[hybrid DFT (HSE06)] Ge, substitutional calcium dopant (Ca_Ge): r_min(Ca–Ge), charge state q = 0 = 2.73 Å, calcium displacement from the lattice site in the 0 charge state = 1.29 Å, r_min(Ca–Ge), charge state q = -1 = 2.78 Å, calcium displacement from the lattice site in the -1 charge state = 1.22 Å, r_min(Ca–Ge), charge state q = -2 = 2.81 Å, calcium displacement from the lattice site in the -2 charge state = 1.22 Å
[r2SCAN+rVV10] pristine W(110), surface W atom (bonded to 10 W, and to O of the adsorbate; 0.1 Å above the adsorbate-free surface's top heavy atom) beside reacted CoCp(CO)2 (split into C6H5CoO (on W) and CO (on W)), adsorbate coverage of 0.88 per nm² (remark: other products may be lower): d_min(W–W) = 2.70 Å, maximum W–W bond length = 3.20 Å, W–O(ads) bond length = 2.35 Å
[optB88-vdW//rev-vdW-DF2] MoBr* + H* → Mo* + HBr* step on the Si-terminated (112) facet of tetragonal MoSi2 (remark: the same calculation in rev-vdW-DF2 missed its lab check): reaction barrier referenced to the separately adsorbed reactants = 2.67 eV
[rev-vdW-DF2] dissociation step O2(a) → 2 O(a) over Rh(111) with an adlayer of 6.0 CO per nm², lateral cell area: 1.01 nm²: d(O–O) at the saddle point for the bond being cleaved = 1.71 Å, magnitude of the imaginary vibrational wavenumber at the saddle point, slab kept rigid = 400 cm^-1, q_ads(TS), net Bader charge = -0.87 e, ZPE difference between transition state and initial state = -0.03 eV
[r2SCAN+rVV10] clean NiAl(110) surface, surface Al atom (bonded to 6 Ni and 4 Al, and to C of the adsorbate; level with the adsorbate-free surface's top heavy atom) beside reacted CF (split into C (on Al and Ni) and F (on Al)), adsorbate coverage of 1.08 per nm² (remark: other products may be lower): d_min(Al–Ni) = 2.44 Å, longest Al–Ni bond = 2.68 Å, d_min(Al–Al) = 2.87 Å, maximum Al–Al bond length = 2.96 Å, Al–C(ads) bond length = 2.02 Å
[CCSD(T)//ωB97X-D3(BJ)] dipolar dissociation (DD) channel e⁻ + WSF2 → F⁻ + [WSF]⁺ + e⁻ (gas phase) (remark: not checked against measurements): thermochemical threshold E_th(0 K) = 11.18 eV
[r2SCAN+rVV10] Mo(110), with half a layer of O in threefold hollows (2×1), surface Mo atom (bonded to O and 10 Mo, and to F of the adsorbate; 1.1 Å below the adsorbate-free surface's top heavy atom; one of 3 alike) beside intact adsorbed hexafluorobutadiene, coverage 0.89 per nm² (remark: a bond of the surface opens): internuclear distance of the molybdenum-oxygen bond = 2.05 Å, d_min(Mo–Mo) = 2.61 Å, maximum Mo–Mo bond length = 3.19 Å, Mo–F(ads) bond length = 2.33 Å
[CCSD(T)//ωB97X-D3(BJ)] splitting of a free PdI2 molecule into neutral PdI and I fragments (remark: not checked against measurements; includes a large, rough spin-orbit shift): BDE at 0 K = 1.72 eV